Computed values

compound, system, functional, remark, result
the reaction Si(CH3)3(OC(CF3)(CHC(CF3)(O)))* → hfac* + Si(CH3)3* on Ir(111), hfac: hexafluoroacetylacetonate, harmonic transition-state theory on optB88-vdW//rev-vdW-DF2, the same calculation in rev-vdW-DF2 missed its lab check on barriers, "lg(k_fwd/s⁻¹) at 200 °C -0.2; lg(k_fwd/s⁻¹) at 300 °C 2.0; lg(k_fwd/s⁻¹) at 400 °C 3.6; log10(k_rev/s⁻¹) at 300 °C, per site at unit coverages 2.2; common logarithm of the reaction probability per molecule striking the surface from the gas at 300 °C -0.4"
decomposition of adsorbed Al(acac)I2 to adsorbed AlI₂ and an adsorbed acetylacetonate ligand on the Al/Sc-terminated (111) surface of Al₃Sc, acac: acetylacetonate, harmonic transition-state theory on r²SCAN+rVV10//rev-vdW-DF2, the same calculation in rev-vdW-DF2 missed its lab check on barriers, "lg(k_fwd/s⁻¹) at 200 °C 4.8; lg(k_fwd/s⁻¹) at 300 °C 6.4; lg(k_fwd/s⁻¹) at 400 °C 7.5; log10(k_rev/s⁻¹) at 300 °C, per site at unit coverages 9.2; common logarithm of the reaction probability per molecule striking the surface from the gas at 300 °C 0.0"
the reaction MoH2Cp2* → MoH2(cyclo[CCHCHCHCH])(Cp)* + H* on Mo(110) precovered with 4.6 NH per nm², 1.75 nm² cell, harmonic transition-state theory on r²SCAN+rVV10//rev-vdW-DF2, "the same calculation in rev-vdW-DF2 missed its lab check on clean surfaces' barriers; may be too fast, as any rise to the separated fragments isn't counted", "lg(k_fwd/s⁻¹) at 200 °C 2.1; lg(k_fwd/s⁻¹) at 300 °C 4.1; lg(k_fwd/s⁻¹) at 400 °C 5.5; log10 of the reactive uptake coefficient at 300 °C, excluding site blocking by the layer 0.0"
the reaction AlH(Me-amd)* → Al(Me-amd)* + H* on Ru(0001), "Me-amd: N,N'-dimethylacetamidinate", harmonic transition-state theory on rev-vdW-DF2, this method missed its lab check on barriers, lg(k_fwd/s⁻¹) at 200 °C 11.6; lg(k_fwd/s⁻¹) at 300 °C 11.2; lg(k_fwd/s⁻¹) at 400 °C 11.0
CHC(C)O* → CCO* + CH* on Rh(211), -, harmonic transition-state theory on r²SCAN+rVV10//rev-vdW-DF2, the same calculation in rev-vdW-DF2 missed its lab check on barriers; the slab's lower magnetic state isn't used, "lg(k_fwd/s⁻¹) at 200 °C 3.8; lg(k_fwd/s⁻¹) at 300 °C 5.5; lg(k_fwd/s⁻¹) at 400 °C 6.7; log10(k_rev/s⁻¹) at 300 °C, per site at unit coverages -0.7"
the reaction SiH2OH* → SiHOH* + H* on Si-terminated tetragonal MoSi2(112), -, harmonic transition-state theory on rev-vdW-DF2, "this method missed its lab check on barriers; the barrier may be too low, as DFT didn't follow the whole path", "lg(k_fwd/s⁻¹) at 200 °C 6.1; lg(k_fwd/s⁻¹) at 300 °C 7.4; lg(k_fwd/s⁻¹) at 400 °C 8.2; log10(k_rev/s⁻¹) at 300 °C, per site at unit coverages 4.7"
reaction CO* → C* + O* on Si-terminated C49-TiSi2(021) (axes a < c < b), -, harmonic transition-state theory on RPBE//rev-vdW-DF2, -, "lg(k_fwd/s⁻¹) at 200 °C 0.2; lg(k_fwd/s⁻¹) at 300 °C 2.3; lg(k_fwd/s⁻¹) at 400 °C 3.7; log10(k_rev/s⁻¹) at 300 °C, per site at unit coverages -8.1; common logarithm of the reaction probability per molecule striking the surface from the gas at 300 °C -8.0"